Calculated properties

r²SCAN run on Pt4Cu [R-3m] finished: D(EF) with spin-orbit interaction = 1.08 per eV per atom, atomisation energy per atom including spin-orbit effects = 4.96 eV per atom
r2SCAN+rVV10 run on Ba₈Rh₃Pt [R-3m, #166] finished: D(EF) with spin-orbit interaction = 0.70 per eV per atom
r2SCAN+rVV10 run on AgPdTe₃ [P-1, #2] finished: D(EF) with spin-orbit interaction = 0.39 per eV per atom
r²SCAN run on ScPd6Pb [P4/mmm] finished: D(EF) with spin-orbit interaction = 0.32 per eV per atom
r²SCAN run on La2Pt5Zn3 [Ibam] finished: D(EF) with spin-orbit interaction = 0.29 per eV per atom, atomisation energy per atom including spin-orbit effects = 4.65 eV per atom
r²SCAN run on Cu2OI [I-42d] finished: D(EF) with spin-orbit interaction = 0.49 per eV per atom
r²SCAN run on Ta₂IrGa₃ [P6₃/mmc, #194] finished: D(EF) with spin-orbit interaction = 0.42 per eV per atom
r²SCAN run on AuSb [Fm-3m, #225] finished: D(EF) with spin-orbit interaction = 0.46 per eV per atom
r²SCAN run on La₃PtCu₂In₃ [P-62m, #189] finished: D(EF) with spin-orbit interaction = 0.65 per eV per atom
r²SCAN run on RhAu2Zn2 [Cmmm] finished: D(EF) with spin-orbit interaction = 0.24 per eV per atom
r²SCAN run on Hf₇Sb₂As₂ [Imm2, #44] finished: D(EF) with spin-orbit interaction = 0.63 per eV per atom
r²SCAN run on Pt3Ge [Imma] finished: D(EF) with spin-orbit interaction = 0.17 per eV per atom